DFT results

ωB97M-V//ωB97X-D3(BJ) gives YCl2I → YClI + Cl (gas phase) (remark: not checked against measurements) a bond dissociation energy at 0 K of 5.37 eV.

HSE06 gives a vacant O site near the interface of SiO2 on both polar faces of GaN (amorphous SiO2 on GaN(0001) (Ga face), interface no. 1, 1.2 Å from the interface into the SiO2, nearest neighbours 1 Ga + 1 Si) (remark: one site in one model; a metastable level; this method missed its lab check) a transition level above valence band of amorphous SiO2 (+1/0) of 3.08 eV and a transition level below conduction band of amorphous SiO2 (+1/0) of 4.39 eV.

r2SCAN+rVV10 gives an orthorhombic (Pca2_1) Hf0.5Zr0.5O2(111) ferroelectric capacitor with Ru(0001) electrodes at zero bias (6 cation planes thick, ordered alloy, hcp Ru strained to fit the film, abrupt single-domain model, polarization counted from cubic fluorite, with Nb in place of all the outermost cations and 1/2 O added for each outermost cation at its top interface, polarized toward the top interface) (remark: not checked against measurements; the film became distorted at an interface) an out-of-plane zero-field polarization of the structure in the film's middle (counted from cubic fluorite) of 35.0 μC/cm², an electric displacement field in the film's middle of 34.6 μC/cm², an out-of-plane strain in the film's middle (relative to the bulk at the same in-plane lattice) of -0.6 % and a mean out-of-plane polar cation-anion offset in the bulk of 0.17 Å.

ωB97M-V/SMD//B3LYP-D4 gives Si-H bond cleavage in Si(GeH3)(SiH3)2-H (SiGe cluster model) by aqueous OH⁻ (3 extra explicit H2O, [etchant] = 1 M, associative pathway) (remark: this method missed its lab check) an electronic energy of the reactant complex relative to the separated reactants of -21.7 kJ/mol, an electronic energy of the first transition state relative to the separated reactants (Si-O forms) of -14.3 kJ/mol, an electronic energy of the intermediate relative to the separated reactants (adduct) of -40.9 kJ/mol, an electronic energy of the second transition state relative to the separated reactants (Si-H breaks and H transfer) of 17.1 kJ/mol and an electronic energy of the product complex relative to the separated reactants of -84.8 kJ/mol.

r2SCAN + Boltzmann transport with a constant mean free path predicts that AlNaGe (No. 129) (r2SCAN-relaxed structure) (remark: not checked against measurements) has a transverse orbital magnetoresistance Δρ/ρ (averaged over three axes, with field times mean free path at 100 T nm) of 6.6 %, a transverse orbital magnetoresistance Δρ/ρ (averaged over three axes, with field times mean free path at 1000 T nm) of 160 %, a longitudinal orbital magnetoresistance Δρ/ρ (averaged over three axes, with field times mean free path at 100 T nm) of 1.8 % and a longitudinal orbital magnetoresistance Δρ/ρ (averaged over three axes, with field times mean free path at 1000 T nm) of 13 %.

r2SCAN+rVV10 gives 6.25 cat% La-doped polar orthorhombic ZrO2 (Pca21) with charge-compensating vacancies on 1.56% of the oxygen sites and dopants sequentially filling neighboring cation layers perpendicular to the c axis (fully relaxed Zr30La2O63 supercell) a volume per cation site of 34.53 Å³ and a mean polar displacement of the anions from their fluorite sites of 0.306 Å.

r2SCAN+rVV10 predicts that MoO2Cl2 adsorbed on a full inhibitor layer of benzenethiol (bound by PhSH + OH* → C6H5S* + H2O; 2.7 per nm²) on amorphous Al2O3 with 7.2 OH per nm² (1.11 nm² cell) (remark: one patch of a glass that a learned potential made; the slab has a lower form) has a shortest distance from the molecule's Mo to an inhibitor's S of 2.51 Å, a height of the precursor's Mo above the undisturbed layer's top heavy atom of -2.4 Å and a net Bader charge of the adsorbed molecule of -0.31 e.

r²SCAN predicts that zinc blende GaN co-doped with 8.33% Ca and 8.33% Hf on the cation sites (zero stress, one Ga40Ca4Hf4N48 special quasirandom structure (SQS)) (remark: not checked against measurements) has an energy relative to the wurtzite phase of 30.3 meV per formula unit.

HSE06-D3(BJ)//r2SCAN+rVV10 gives the reaction Hf* + F* + Htfac(g) → Hf(tfac)* + HF(g) (tfac = trifluoroacetylacetonate) at a top Hf atom (originally bonded to 6 F) on HfF4(100) (periodic surface cell, 1.52 nm² in area) (remark: not checked against measurements) a reaction energy of the ligand's uptake of -0.91 eV.

PBEsol ΔSCF on r2SCAN+rVV10 geometries gives an O atom (in C9H17HfN2O3; bonded to H and O; donating an H bond to O) of the adsorbed product of the step O-Hf(C5H5)(NMe2)2* + O3 → O-Hf(C5H5)(NMe2)(NMeCH2-OOOH)* (earlier: HfCp(NMe2)3 binds at O-H and loses NMe2 as HNMe2) on (101) face of alpha-cristobalite SiO2 carrying 4.9 hydroxyls per square nanometre as single silanols (coverage = 0.61/nm2) (remark: its lab check passed, but had no case like this; the product may have lower forms; less sure, as electrons probably drifted into a level that the hole pulls down) a core-level O 1s binding energy (from the vacuum level of the adsorbate-free surface, calibrated to one measured line) of 539.04 eV and a core-level O 1s binding-energy shift (relative to the substrate's own line) of 1.10 eV.

RPBE on rescaled r2SCAN geometries predicts that a free-standing 0.69 nm thick (111) film of Al (Fm-3m) (3 atomic layers, with 7.3 F atoms/nm² adsorbed in an ordered layer on the top face, 300 K, current along [1-21]) (remark: not checked against measurements; partly reconstructed from the ideal cut) has a ballistic conductance per width of 13.7 G₀/nm, a ballistic conductance per cross-sectional area of 1.51 ×10¹⁵ S/m², a ratio to the bulk's ballistic conductance per area of 1.02, a ratio to the bulk's conductivity (at the same constant relaxation time) of 0.894 and a ratio to the clean film's ballistic conductance (along the same crystal direction) of 1.26.

RPBE//r2SCAN+rVV10 predicts that the reaction Ga(acac)* + Hacac(g) → Ga(acac)2* + H* (on O) at a top Ga atom (originally bonded to 3 O) on adsorbate-free β-Ga2O3(010) (periodic surface cell, 1.37 nm² in area) (remark: not checked against measurements; a state may be metastable; crowded by its periodic images; the surface is metastable, as it has a lower form) has a reaction energy of the ligand's uptake of -1.61 eV.

r²SCAN gives a Zn_i center in zinc-blende AlAs (No. 216) a distance from the Zn atom to its nearest neighbour, Al (charge 0) of 2.53 Å.

LAK + Boltzmann transport with a constant mean free path gives CsK2 (P63/mmc) (r2SCAN structure) (remark: the same calculation in r2SCAN missed its lab check) an apparent carrier density from the size of the mean Hall coefficient at 295 K of 1.34 ×10²² cm⁻³ and a Hall mobility at 295 K per nm of mean free path of 1.24 cm²/(V s).

r2SCAN with HSE06 band edges predicts that Nb on Al's site in wurtzite AlN (P63mc) (remark: less sure for a partly filled d or f shell; the host's gap may be too narrow) has a transition level above valence band (+2/+1) of 2.91 eV, a transition level below conduction band (+2/+1) of 2.69 eV, a transition level above valence band (+1/0) of 3.65 eV, a transition level below conduction band (+1/0) of 1.95 eV, a transition level above valence band (0/-1) of 5.20 eV and a transition level below conduction band (0/-1) of 0.40 eV.

RPBE on rescaled r2SCAN geometries gives a pair of carbon interstitials in Mo (No. 229) (108 atoms in the defect-free supercell) (remark: not checked against measurements; the interaction reaches far, so further shells and periodic images may matter; only an order of magnitude, with no vibrational entropy) a log10 of the equilibrium pairing constant (the pairs' concentration over the product of the lone atoms', all per host atom, in dilute solution at 100 °C) of 4.7 and a log10 of the equilibrium pairing constant (the pairs' concentration over the product of the lone atoms', all per host atom, in dilute solution at 400 °C) of 2.8.